First-principles data

| Crystal | System | Theory | Remark | Quadrupole interaction constant C_Q of the ⁷¹Ga nucleus [MHz] |
|---|---|---|---|---|
| In-Ga-Zn oxide (amorphous, 1:2:1 metal atomic ratio) | Ga atom (bonded to 4 O at 1.81 to 1.90 Å), defect-free, melt-quenched sample 8 | HSE06 on r²SCAN geometries | such values missed their lab check; a learned potential made the glass | -21.6 |